When V(P) (q = 0) in CaFe3O(PO4)3 in #11 (site 2e at 0.68 0.25 0.11, P-rich) is calculated with r2SCAN+U, the unrelaxed defect formation energy is 15.95 eV and the change in net magnetic moment is -1 μB.